When L12 Fe₃Ga ([001], [110] shear strain component = +4.5%) is calculated with HSE06, the net magnetic moment μ is 2.08 μB per atom.
We ran PBEsol on Al₂GaMn (space group I4/mmm, No. 139) and found that its net magnetic moment μ is 0.45 μB per atom.